First-principles data

Pd8Ga2Te in Imma, (031) face
functional: DFT-r2SCAN
specific surface energy: 1.15 J/m^2